With r2SCAN+rVV10, we obtain for the (001) facet of Zr₄Al in I4/m, #87 (6.4 Å film) (remark: doubtful: it includes the strain energy of another functional's geometry) a surface energy of 1.77 J/m². Calculations on the (100) facet of LaBiTe in Pnma, #62 (12.0 Å film) with r2SCAN yield a surface energy of 1.00 J/m².